Within rev-vdW-DF2, SiH2Cl adsorbed on Si-terminated tetragonal MoSi2(112) precovered with 5.6 I per nm² (1.24 nm² cell) (remark: this method missed its lab check on clean surfaces; the surface itself rearranges; the layer rearranges into a higher form than its reference, and a lower one may exist; an adsorbed state may be short-lived; the search may have missed a lower arrangement of the layer) is found to have a formation energy referenced to gas-phase SiH₄, HCl and H₂ of -0.71 eV and an adsorption energy relative to that on the clean surface (positive = destabilized) of 0.95 eV.

Within DD-PBE0 on HSE06 geometries, Hg on Ti's site in tetragonal SrTiO3 (space group I4/mcm) (charge -1, spin 1/2, about C1 symmetry, nucleus: O with 1 Ti at 1.76 Å, 1 Hg at 2.26 Å and 3 Sr at 2.48 to 2.88 Å, 2.26 Å from the atom with the most spin) (remark: this charge is never the stable one; some of the distortion may be the host's own) is found to have a ¹⁷O isotropic hyperfine coupling constant of 8.19 MHz, a ¹⁷O anisotropic HFCC A_aniso (A∥ = A_iso + 2A_aniso) of 0.38 MHz, a nuclear quadrupole coupling constant of ¹⁷O of 0.99 MHz and a net unpaired spin inside the atomic Voronoi polyhedron of -0.006 electrons.

Within ωB97M-V/SMD//B3LYP-D4, Ti–N bond cleavage in TiF₃-NHTi(OH)₃ (a cluster model of an oxidized titanium nitride surface) by HCl in aqueous solution (3 further explicit waters, etchant at 1 mol/L, its parts already together, a path on which the metal first binds the new group) (remark: this method missed its lab check; the change with temperature is unreliable; the metal has fewer neighbors than in many solids, so may react far more easily than its film; the metal may hold too few waters; ωB97M-V's barriers on metals are below measured ones; forms with a further bridge, which can be much lower, were left out) is found to have a maximum Gibbs energy rise from the reactants or any minimum to a later transition state at 80 °C of 37.5 kJ/mol and a log10 of the Eyring rate constant per bond (s⁻¹) at 80 °C and 1 M preassociated etchant of 7.3.

Within RPBE//rev-vdW-DF2, decomposition of adsorbed CF₃C(O)CC(CF₃)O to adsorbed CC(CF₃)O and adsorbed CF₃CO on the Ir(100) surface is found to have an activation barrier relative to the adsorbed reactant of 0.90 eV.

The O atom (of those within 4 Å) whose 1s level changes most at an O vacancy (charge +2) in a-InGaZnO (In:Ga:Zn = 5:1:3) was studied in r2SCAN with a full core hole (remark: such values missed their lab check; a learned potential made the glass; some sites aren't minima in HSE06; some sites include a lasting rearrangement of the glass), where its O K-edge XANES onset energy shift with respect to the same atom in the defect-free host, 27-site average equals -0.20 eV, its shift in the O K-edge onset energy relative to the same atom in the defect-free structure, lowest value among 27 sites equals -0.90 eV, its O K-edge XANES onset shift vs. the same atom without the defect (max of 27 sites) equals 0.56 eV, its variability (1 SD) of the O K-edge absorption threshold shift across 27 sites equals 0.38 eV, its O K-edge XAS onset shift vs. the same atom without the defect (mean of the 6 sites with 2 In and 2 Zn nearest neighbors) equals -0.33 eV and its O K-edge XAS onset shift vs. the same atom without the defect (mean of the 5 sites with 3 In and 1 Zn nearest neighbors) equals -0.01 eV.

Within r2SCAN + T-matrix and Boltzmann transport, interstitial Au in β-Si3N4 (space group P63/m) (charge +1, no free-carrier scattering, 1e20 defects/cm³) (remark: this method missed its lab check on dopants that give free carriers; the defect's scattering is probably a little low; this method makes the pure crystal's conductivity far too high) is found to have a lattice thermal conductivity perpendicular to the c axis at room temperature of 75.7 W/m·K and a c-axis lattice thermal conductivity κ_L at room temperature of 200 W/m·K.

A C atom (bonded to 3 F and C) of intact adsorbed CF3COOH on clean (100) facet of the cubic polymorph of TaN (distorted structure) (coverage 0.65 per nm²) was studied in RPBE ΔSCF on r2SCAN+rVV10 geometries (remark: its lab check passed, but had no case like this; the thin slab distorts; the surface is metastable, as it has a lower form; the slab is probably too thin, so it may be 0.4 eV off), where its C 1s BE (vs. E_F, one-point calibration to experiment) equals 291.68 eV.

Within r2SCAN+rVV10//rev-vdW-DF2, the decomposition of surface-bound CH₃CH₂OH to surface-bound CH₂CH₂OH and H on Mo(110) with 1.8 coadsorbed CH₂CHCHCH₂ per nm² (1.12 nm² cell) (remark: the same calculation in rev-vdW-DF2 missed its lab check on clean surfaces' barriers; the layer has a lower arrangement that the search missed) is found to have an activation barrier relative to the adsorbed reactant of 0.78 eV, a reverse E_a relative to isolated adsorbed products of 1.54 eV and a TS energy shift, covered minus clean surface, gas-referenced of 0.27 eV.

Within r2SCAN+rVV10, WCl₅ on Si₀.₅Ge₀.₅(100) with mixed Si–Ge dimers, OH on the Si end and H on the Ge end, on alternate sides of the row (coverage 0.82 per nm², intact) (remark: the gap nearly closes, so it's sensitive to the cell and method; one random arrangement of the alloy) is found to have a net QTAIM charge of the adsorbate of -0.18 e, a shift in the local vacuum level above the surface upon adsorption of 0.81 eV and an unsigned net spin moment of the adsorbate by Hirshfeld population analysis of 1.00 μ_B.

Within PBEsol ΔSCF on r2SCAN geometries, a nearest-neighbor Ti(Si)–Oᵢ pair in 4H-SiC (space group P6₃mc) (4H polytype, charge -2, on the Si site with 4 C at 1.88 to 1.89 Å, atom: Ti with 1 O at 1.90 Å and 4 C at 2.06 to 2.11 Å, part of the defect) (remark: such values missed their lab check, which had only other elements) is found to have a Ti 2p core-level shift with respect to Ti_Si in the 0 charge state of -0.81 eV.

An O atom (in C5H5MgO3; bonded to C and O; accepting an H bond from O; one of 2 alike) of the adsorbed product of the step O-Mg(C5H5)* + O3 → O-Mg(C5H5O3)* (earlier: MgCp2 binds at O-H and loses Cp as CpH) on α-cristobalite SiO2(101) with 4.9 single silanols per nm² (coverage 0.61 per nm²) was studied in r2SCAN on r2SCAN+rVV10 geometries (remark: the product may have lower forms), where its Bader effective charge of oxygen in the ground state equals -0.59 e.

Within ωB97X-D3(BJ), the gas-phase reaction MoH2Cp2 + Si(NH2)4 → MoH(NHSi(NH2)3)Cp2 + H2 (second reactant: a molecular model of an amino group; surface modeled: silicon nitride) is found to have a length of the reacting Mo–H bond in the first reactant of 1.67 angstrom, a Mo-H Mayer BO (reacting bond, reactant 1) of 0.84, a Hirshfeld atomic charge on molybdenum in reactant 1 of 0.35 e, a r(H-N) for the reacting bond of reactant 2 of 1.01 angstrom and a Mayer bond index for the H-N bond that reacts in the second reactant of 0.95.

gaseous SiClI3 (name: chlorotriiodosilane) was studied in binary-encounter-Bethe (BEB) theory on G0W0 levels//ωB97X-D3(BJ) (remark: this method missed its lab check), where its maximum total electron ionization cross section σ_max equals 22.6 Å².

Within harmonic transition-state theory on optB88-vdW//rev-vdW-DF2, the elementary step CH₃NH₂* → CH₂NH₂* + H* on the Al/Cu-terminated η2-CuAl(001) surface, with cell axes ordered b < c < a (remark: the same calculation in rev-vdW-DF2 missed its lab check on barriers) is found to have a log10(k_f/s⁻¹) at 200 °C of -2.6, a log10(k_f/s⁻¹) at 300 °C of -0.1, a log10(k_f/s⁻¹) at 400 °C of 1.7, a log10 of the reverse rate constant in s⁻¹ at 300 °C, per site at unit coverages of -1.9 and a reactive sticking coefficient at 300 °C (log10) of -5.1.

Within DD-PBE0 on HSE06 geometries, a nearest-neighbor Ti(Hf)–V(Si) pair in zircon-type HfSiO₄ (charge -1, spin 1/2, about C2v symmetry, nucleus: Hf with 8 O at 2.10 to 2.26 Å, 4.78 Å from the atom with the most spin, mean of 2 alike) (remark: the isotropic part lacks core polarization) is found to have a ¹⁷⁷Hf Fermi contact hyperfine interaction of -0.72 MHz and a ¹⁷⁷Hf dipolar HFC A_dip (A∥ = A_iso + 2A_dip) of -0.04 MHz.

a bilayer of WSiGeN4 (N-Ge-N-W-N-Si-N from the bottom) on WSi2N4 in AbBcBbA BaAcAaB stacking (sites lettered from the bottom, anions in capitals, strained to a common lattice) was studied in rev-vdW-DF2 with spin-orbit coupling (remark: not checked against measurements), where its E_v(Γ) vs. top-surface vacuum level equals -4.665 eV, its wavefunction weight on layer 1 from the bottom at the valence band edge E_v equals 98 %, its wavefunction weight on layer 2 from the bottom at the valence band edge E_v equals 2 %, its CB edge position (K point) vs. top vacuum level equals -3.452 eV, its CBM weight on layer 1 from the bottom equals 0.00 % and its CBM weight on layer 2 from the bottom equals 100 %.

the reaction AlI3* → AlI2* + I* on Al/Co-terminated CoAl(110) precovered with 6.6 Cl per nm² (0.91 nm² cell) was studied in optB88-vdW//rev-vdW-DF2 (remark: the same calculation in rev-vdW-DF2 missed its lab check on clean surfaces' barriers; the saddle has no imaginary mode on a rigid slab; the layer rearranges into a higher form than its reference, and a lower one may exist; it binds differently on the clean surface), where its TS energy shift, covered minus clean surface, gas-referenced equals 2.53 eV.

Within LAK on r2SCAN geometries, ZnTe (space group F-43m) doped with 2.8×10²⁰ cm⁻³ Li occupying 1.56% of the Zn sublattice (periodic array of neutral dopants, at the undoped r2SCAN+rVV10 lattice, no spin-orbit coupling) (remark: not checked against measurements) is found to have a doped-to-undoped band velocity ratio at the Fermi surface, corrected for supercell band folding of 0.97, a fraction of spectral weight remaining in the unfolded band at the Fermi surface (FS) of 97 %, a lithium admixture in the band at the Fermi energy of 0.3 % and a host band weight on the substitution site before doping (at the Fermi surface) of 0.3 %.

tetragonal P42/nmc HfO₂ with Y substituting 6.25% of the cation sites and charge-compensating vacancies on 1.56% of the O sites (clamped to the polar phase's (001) plane at +1% biaxial strain, in its own lowest orientation, one quasi-random Hf30Y2O63 cell) was studied in LDA (remark: the same calculation in r2SCAN+rVV10 missed its lab check; the tetragonal cell is distorted, and is tetragonal only on average), where its total energy difference with respect to the Pca2_1 ferroelectric film equals 38.7 meV per formula unit.

Within r²SCAN, N at the Σ7(111) twist GB in fcc Cu (one solute atom per 1.16 nm²) (remark: this method missed its lab check) is found to have a solute binding energy at the most stable site relative to an interstitial site in bulk Cu, negative if bound of -0.66 eV.

Within HSE, a nearest-neighbor Y(Al)–Y(Al) pair in wurtzite AlN (charge -1, spin 1/2, about Cs symmetry, nucleus: Al with 4 N at 1.79 to 1.92 Å, 3.28 Å from the atom with the most spin) (remark: the isotropic part lacks core polarization) is found to have a smallest-magnitude principal value of the ²⁷Al hyperfine tensor of 9.89 MHz, an intermediate-magnitude principal value of the ²⁷Al hyperfine tensor of 10.5 MHz and a largest-magnitude principal value of the ²⁷Al hyperfine tensor of 11.6 MHz.

the reaction of Si(NHSiH₃)₃-NH₂ (cluster model of silicon nitride) with HO₂⁻ in water that cleaves the Si-N bond of the cluster while leaving the O-O bond of HO₂⁻ intact (3 further explicit waters, etchant at 1 mol/L, associative path) was studied in PBE0-D3(BJ)/SMD//B3LYP-D4 (remark: this method missed its lab check; in ωB97M-V/SMD it lies below a neighboring minimum, so is no barrier from that side), where its free energy at 25 °C of the third activated complex (cleavage of the Si-N bond) with the separated reactants taken as zero equals 17.7 kJ/mol.

Within r2SCAN+rVV10//rev-vdW-DF2, the reaction CH3CH(CH3)N* → CH3CH(CH2)N* + H* on Co/Si-terminated CoSi2(110) (remark: not checked against measurements) is found to have an energy change of the surface reaction, each species adsorbed on its own of 0.17 eV.

Within HSE, missing O atom near the interface of an Al₂O₃ film on Al₀.₂₅Ga₀.₇₅N(0001) (1.7 Å into the amorphous Al2O3 from interface 2, the N face, (000-1), of Al0.25Ga0.75N against Al2O3, total charge +1, reaction: H in the O vacancy → the vacancy + H on a nearby anion) (remark: one path at one site in one model; the products have a lower arrangement; not checked against measurements) is found to have an E_FS − E_IS of 2.46 eV.

Within ωB97M-V//r2SCAN+rVV10, the reaction O-H* + GaMe2(OiPr) → O-GaMe(OiPr)* + CH4 (first ligand exchange) on (010)-oriented β-Ga₂O₃ with a hydroxylated surface, 5.8 terminal and 5.8 bridge-bonded OH per nm² (1.37 nm² cell) (remark: not checked against measurements; a surface atom is also pulled from its site; other bonds change too) is found to have an energy of reaction between isolated reactants and isolated products of -2.48 eV and an energy needed to release the adsorbed product into the gas phase of 0.14 eV.

atomic H adsorbed on Ni/Si-terminated NiSi(111) precovered with 1.9 Me-amd per nm² (1.54 nm² cell, Me-amd: N,N'-dimethylacetamidinate) was studied in rev-vdW-DF2 (remark: this method missed its lab check on clean surfaces; the search may have missed a lower arrangement of the layer; the clean surface's cell may differ in width), where its adsorption energy relative to that on the clean surface (positive = destabilized) equals 0.06 eV.

MeCp–SiH₃ bond breaking, cyclo[C(CH₃)(SiH₃)CHCHCHCH]* → (MeCp)* + SiH₃*, on Si-terminated ZrSi₂ (021) (lattice parameters c < a < b) was studied in rev-vdW-DF2 (remark: this method missed its lab check), where its activation barrier relative to the adsorbed reactant equals 0.56 eV and its E_a,app (from the gas-phase reactant) equals -0.77 eV.

Within HSE, Ge on Mg's site in MgO (space group Fm-3m) (charge +1, spin 1/2, about Oh symmetry, nucleus: O with 1 Ge at 2.08 Å and 5 Mg at 2.13 to 2.15 Å, 2.08 Å from the atom with the most spin, mean of 6 alike) (remark: this charge is never the stable one) is found to have a ¹⁷O HFC principal value A_ii (lowest in magnitude) of -76.8 MHz, a ¹⁷O principal hyperfine coupling constant (middle by magnitude) of -76.8 MHz, a ¹⁷O principal hyperfine coupling constant (largest in magnitude) of -122 MHz and a core-polarization contribution to the ¹⁷O isotropic hyperfine coupling constant of 11.1 MHz.

Within HISS, an O-vacancy defect close to the Al₂O₃-on-InAs(001) interface (InAs termination: In) (0.2 Å into the InAs from interface 2, the lower cation-terminated (001) face of InAs against Al2O3, at a site bonded to 1 Al + 2 In) (remark: one site in one model; one charge is only metastable; includes a wider rearrangement of the stack; not converged with the cell's size; an unsure charge correction; the same calculation in HSE06 missed its lab check) is found to have a thermodynamic charge-state transition energy (+2/0) from the valence band top of InAs of 1.59 eV.

the gas-phase dissociative ionization e⁻ + Zr(GeH3)(NMe2)3 → Zr(GeH3)(NMe2)2 + NMe2⁺ (rearranged) + 2 e⁻ was studied in B2GP-PLYP-D3(BJ)//ωB97X-D3(BJ) (remark: not checked against measurements), where its thermochemical onset at 0 K equals 9.91 eV.

Within r2SCAN-D4/SMD//B3LYP-D4, NH₃-mediated hydrolytic cleavage of the Si–Si bond of the silicon model cluster SiH(SiH₃)(OH)-SiH₃ in water (3 further explicit waters, etchant at 1 mol/L, associative path) (remark: this method missed its lab check) is found to have a G(product complex) − G(separated reactants) at 25 °C of -73.6 kJ/mol.

Ti substituting for Ru at the Σ9 (221)[1-10] symmetric tilt grain boundary in CsCl-type RuAl (substituting for Ru 2.9 Å from the boundary plane, one solute atom per 0.80 nm²) was studied in r²SCAN (remark: not checked against measurements), where its E_seg relative to a substitutional site in bulk RuAl (negative if bound) equals -0.94 eV.